Calculated properties

formula	symmetry	method	theoretical lowest direct bandgap [eV]
ordered Ga₀.₇₅Al₀.₂₅P₀.₅As₀.₅	No. 35	hybrid DFT (HSE06)	1.929